* reaction SiCl2(NH2)(g) + e⁻ → SiCl2⁺(g) + NH2(g) + 2e⁻: PBE0-D3(BJ)//ωB97X-D3(BJ) (remark: not checked against measurements) thermochemical onset at 0 K 12.29 eV
* aqueous reaction with reactants CH3C(O)OOH and SiH2(OH)(SnH3) and products CH3COOH and SiH2(OH)(OSnH3), undissociated molecules at 1 mol/L in pure water, no explicit solvent: ωB97M-V/C-PCM//B3LYP-D4 (remark: checked against only a few measurements) reaction free energy at 25 °C -452.4 kJ/mol
* gas-phase dissociative electron attachment e⁻ + RhCp(PF3) → Rh(PF3)⁻ + Cp: r²SCAN-D4//ωB97X-D3(BJ) (remark: not checked against measurements; a ground state's spin is unsure) thermochemical onset at 0 K 1.47 eV
* oxidation of the Ga–N bond in the GaN cluster model GaCl2(H2O)-NH2 by Br2 in aqueous solution, 3 further explicit waters, etchant at 1 mol/L: LC-ωPBE-D3(BJ)/SMD//B3LYP-D4 (remark: this method missed its lab check; includes the metal's uptake of water; the metal may hold too few waters) relative Gibbs energy of the pre-reactive complex (25 °C, separated reactants as zero) 28.1 kJ/mol, ΔG_PC relative to isolated reactants (T = 25 °C) 17.4 kJ/mol
* asymmetric Σ75 grain boundary (3 -4 0)/(2 -11 10) (52.2°) of Rh (fcc) with C at the interface, lowest arrangement found, 5.54 solute atoms per nm²: LAK + Landauer transport (remark: the same calculation in r2SCAN missed its lab check on pure metals' clean boundaries; the solute changed the boundary's structure; a lower structure may exist) impurity-induced excess boundary resistance (resistance × area) 0.103 fΩ m², resistance-area product 0.506 fΩ m², mean electron reflectance with the (3 -4 0) grain as the incident side 54.4 %, mean electron reflectance with the (2 -11 10) grain as the incident side 54.0 %, Landauer conductance per unit area 1.072 ×10¹⁵ S/m²
* an extra In atom in organosilicate glass (SiCOH) with one methyl group to each Si, charge 0, mean over cells' lowest sites: DFT (r2SCAN) (remark: not checked against measurements; the glass is a bond-switching model) solution energy with respect to elemental bulk In 2.15 eV, solution energy referenced to the isolated In atom -0.24 eV
* the gas-phase protolysis Si(CH3)3(N(CH3)2) + HCl → SiCl(CH3)2(N(CH3)2) + CH4: transition-state theory with Eckart tunneling on PW6B95-D3(BJ)//ωB97X-D3(BJ) (remark: the same calculation in ωB97M-V missed its lab check on rates) log10(k_∞/cm³ molecule⁻¹ s⁻¹) at 100 °C -31.1, log10(k_∞/cm³ molecule⁻¹ s⁻¹) at 200 °C -27.4, log10(k_∞/cm³ molecule⁻¹ s⁻¹) at 300 °C -25.1, log10(k_∞/cm³ molecule⁻¹ s⁻¹) at 400 °C -23.4
* bare InN(10-10) surface, reaction Si (adatom) + In (top layer) → Si (top layer) + In (adatom) (incorporation of an adatom), 1.61 nm² cell: rev-vdW-DF2//r²SCAN+rVV10 (remark: not checked against measurements; its electronic state is in doubt) incorporation energy (negative if favourable) -2.92 eV
* amorphous In-Ga-Zn-O (In:Ga:Zn = 1:3:2), Zn atom (bonded to 5 O; to 4 O without the defect; 2.65 Å from the defect) at interstitial H (charge -1; as a hydroxyl; nearest metals Ga at 2.4 Å, Ga at 2.5 Å, Zn at 2.6 Å, Zn at 2.7 Å and In at 2.8 Å): DFT (r2SCAN) (remark: such values missed their lab check; a learned potential made the glass; metals trap two of the electrons, and in HSE06 such forms are almost never as stable as charge +1) C_Q (e²qQ/h) of ⁶⁷Zn 17.4 MHz, asymmetry parameter of the nuclear quadrupole interaction 0.79
* Pt2Al3 (P-3m1), stoichiometric crystal: r²SCAN + transition-state theory with r²SCAN vibrations (remark: this method missed its lab check on diffusion in compounds; a lower path may exist) activation energy for net-transport (non-tracer) diffusion of Al in the basal plane at 300 °C 2.68 eV, log10[D_Al (cm² s⁻¹)] for net mass transport, not tracer diffusion, at 100 °C, ⊥ c -37.4, log10[D_Al (cm² s⁻¹)] for net mass transport, not tracer diffusion, at 300 °C, ⊥ c -24.7, log10[D_Al (cm² s⁻¹)] for net mass transport, not tracer diffusion, at 400 °C, ⊥ c -21.2, frequency factor D_0 for net aluminum transport perpendicular to the c axis (not tracer diffusion) 0.07 cm²/s, activation volume of the non-tracer, net-transport diffusivity of Al within the ab plane -0.45 atomic volumes
* diamond cubic Si (Fd-3m), Se on Si's site, charge +1, 1 unpaired electron, no free-carrier scattering: PBEsol (partly with r²SCAN force constants) + T-matrix and Boltzmann transport (remark: the same calculation in r2SCAN missed its lab check on dopants that give free carriers; leaves out scattering by the defect's spin or reorientation; rough, as it's largely extrapolated to long waves; from a small supercell, whose images affect the defect strongly) lattice thermal conductivity (LTC) with 1 × 10^21 defects/cm^3 at T = 300 K 25.3 W/(m·K)
* amorphous In-Ga-Zn-O (In:Ga:Zn = 10:1:1), Ga atom (bonded to 6 O; 3.65 Å from the defect) at an O vacancy (charge 0; the missing O was bonded to 4 In; nearest metals In at 1.7 Å, In at 2.3 Å, In at 2.6 Å, In at 2.7 Å and Ga at 3.4 Å): HSE06 on r²SCAN geometries (remark: such values missed their lab check; a learned potential made the glass; it may ionize in a larger cell) ⁷¹Ga quadrupole coupling constant (C_Q) -11.0 MHz